First-principles data

ωB97M-V//ωB97X-D3(BJ) predicts that gaseous SbCl3(SMe2) (name: trichloro(dimethyl sulfide)antimony) has a S 3p component of the MO emptied upon vertical ionization of 61 %, a Cl 3p component of the MO emptied upon vertical ionization of 14 %, a Sb 5s component of the MO emptied upon vertical ionization of 8 %, a H 1s component of the MO emptied upon vertical ionization of 7 %, a Sb 5p component of the MO emptied upon vertical ionization of 7 % and a r_rms of the orbital vacated on vertical ionisation of 2.4 Å.